DFT (r2SCAN) predicts that the 11 O atoms (those within 4 Å of the defect) at interstitial H (charge -1; as H on metal; nearest metals Ga at 1.6 Å, Ga at 2.5 Å, Ga at 2.8 Å, Ga at 3.0 Å and Ga at 3.3 Å) in gallium zinc oxide (amorphous, 5 Ga per 1 Zn) (remark: not checked against measurements; a learned potential made the glass; usually not the lowest form at this charge; without the cell's charged background, about 0.2 eV higher per unit of positive charge) has an average initial-state O 1s BE shift vs. the same atoms in the defect-free cell of -0.15 eV. DFT (r2SCAN) predicts that the 12 non-hydroxyl O atoms (those within 4 Å of the defect) at interstitial H (charge -1; as a hydroxyl; nearest metals Ga at 2.5 Å, In at 2.8 Å, Zn at 2.8 Å, Zn at 3.2 Å and Ga at 3.3 Å) in amorphous multicomponent oxide with In, Ga and Zn cations in a mole ratio of 3:1:2 (remark: not checked against measurements; a learned potential made the glass; it may ionize in a larger cell; metals trap two of the electrons, and in HSE06 such forms are almost never as stable as charge +1; without the cell's charged background, about 0.2 eV higher per unit of positive charge) has an average initial-state O 1s BE shift vs. the same atoms in the defect-free cell of 0.06 eV. DFT (r2SCAN) gives the 11 non-hydroxyl O atoms (those within 4 Å of the defect) at interstitial H (charge +1; as a hydroxyl; nearest metals Ga at 2.3 Å, Zn at 2.4 Å, Zn at 2.6 Å, In at 2.8 Å and In at 2.8 Å) in amorphous InGaZnO4 (remark: not checked against measurements; a learned potential made the glass; includes a lasting rearrangement of the glass; without the cell's charged background, about 0.2 eV higher per unit of positive charge) an average initial-state O 1s BE shift vs. the same atoms in the defect-free cell of -0.20 eV. DFT (r2SCAN) predicts that the 12 non-hydroxyl O atoms (those within 4 Å of the defect) at interstitial H (charge +1; as a hydroxyl; nearest metals Zn at 2.5 Å, Zn at 2.5 Å, Zn at 2.6 Å, Zn at 2.7 Å and Zn at 2.8 Å) in amorphous In-Zn oxide (In:Zn = 1:5) (remark: not checked against measurements; a learned potential made the glass; includes a lasting rearrangement of the glass; without the cell's charged background, about 0.2 eV higher per unit of positive charge) has an average initial-state O 1s BE shift vs. the same atoms in the defect-free cell of 0.11 eV. DFT (r2SCAN) predicts that the 12 non-hydroxyl O atoms (those within 4 Å of the defect) at interstitial H (charge -1; as a hydroxyl; nearest metals In at 2.6 Å, In at 2.6 Å, Zn at 2.7 Å, In at 2.8 Å and In at 2.8 Å) in amorphous In-Ga-Zn oxide (In:Ga:Zn = 4:1:1) (remark: not checked against measurements; a learned potential made the glass; metals trap two of the electrons, and in HSE06 such forms are almost never as stable as charge +1; without the cell's charged background, about 0.2 eV higher per unit of positive charge) has an average initial-state O 1s BE shift vs. the same atoms in the defect-free cell of -0.01 eV. DFT (r2SCAN) gives the 12 non-hydroxyl O atoms (those within 4 Å of the defect) at interstitial H (charge +1; as a hydroxyl; nearest metals In at 2.6 Å, Ga at 2.6 Å, In at 2.6 Å, Ga at 2.6 Å and In at 2.9 Å) in amorphous multicomponent oxide with In, Ga and Zn cations in a mole ratio of 2:1:1 (remark: not checked against measurements; a learned potential made the glass; includes a lasting rearrangement of the glass; without the cell's charged background, about 0.2 eV higher per unit of positive charge) an average initial-state O 1s BE shift vs. the same atoms in the defect-free cell of -0.03 eV. DFT (r2SCAN) predicts that the 11 non-hydroxyl O atoms (those within 4 Å of the defect) at interstitial H (charge -1; as a hydroxyl; nearest metals Zn at 2.4 Å, In at 2.6 Å, Zn at 2.6 Å, In at 2.7 Å and Zn at 2.9 Å) in amorphous In-Ga-Zn oxide (In:Ga:Zn = 5:1:3) (remark: not checked against measurements; a learned potential made the glass; it may ionize in a larger cell; metals trap two of the electrons, and in HSE06 such forms are almost never as stable as charge +1; includes a lasting rearrangement of the glass; without the cell's charged background, about 0.2 eV higher per unit of positive charge) has an average initial-state O 1s BE shift vs. the same atoms in the defect-free cell of -0.16 eV. DFT (r2SCAN) predicts that the 11 O atoms (those within 4 Å of the defect) at an O vacancy (charge 0; the missing O was bonded to 2 In and 1 Zn; nearest metals Zn at 1.7 Å, In at 1.7 Å, In at 2.1 Å, In at 3.2 Å and In at 3.4 Å) in indium zinc oxide (amorphous, 1 In per 1 Zn) (remark: not checked against measurements; a learned potential made the glass) has an average initial-state O 1s BE shift vs. the same atoms in the defect-free cell of 0.10 eV.